DFT results

1. K3ClBr2 in P3m1, trigonal, ordering with P3m1 symmetry, 31% of pairs unlike: PET-OMAD-S (machine-learned potential) ΔE relative to the P-6m2 ordered structure (38% unlike pairs) 0.826 meV per atom
2. Ca3SSe2 in P-6m2, P-6m2 order with 25% unlike pairs: RPBE (remark: doubtful: it includes the strain energy of another functional's geometry) ΔE relative to the P-6m2 ordered structure (38% unlike pairs) -9.841 meV per atom